First-principles data

According to r2SCAN, an In atom (bonded to 6 O; 3.32 Å from the defect) at an O vacancy (charge 0; the missing O was bonded to 1 In, 1 Ga and 2 Zn; nearest metals In at 1.7 Å, Zn at 1.9 Å, Zn at 2.1 Å, Ga at 2.6 Å and In at 3.3 Å) in amorphous InGaZnO4 (remark: not checked against measurements; a learned potential made the glass; with the core hole its sign may differ) has an In 1s binding energy shift in the initial-state approximation, relative to the In mean in the pristine film of -0.23 eV and an initial-state contribution to the In 1s binding energy shift, referenced to the same atom with no defect present of 0.03 eV.